| Crystal | System | Functional | Remark | ΔETS (vs. separated reactants) [eV] | Reaction barrier from the adsorbed state [eV] | ΔETS = ETS(with inhibitor) − ETS(without inhibitor), best site on each surface [eV] | Adsorbed-product state energy with respect to the isolated reactants [eV] | ΔE, separated reactants → separated products [eV] |
|---|---|---|---|---|---|---|---|---|
| methylated amorphous SiO2 with 2.8 × 10¹⁴ Si-CH3/cm² and 1.4 × 10¹⁴ OH/cm² (SiOCH model) | reaction CoCp(CO)2 → Co(C5H5)(CO)* + CO (CoCp(CO)2 = dicarbonyl(cyclopentadienyl)cobalt) at a full inhibitor layer of acetic acid (bound by AcOH + OH* → C2H3O2* + H2O; 0.7 per nm²), slab cell with a surface area of 1.45 nm² | r²SCAN+rVV10 | not checked against measurements; one patch of a glass that a learned potential made; the slab may have a lower form | 1.45 | 2.17 | 0.23 | 1.39 | 1.62 |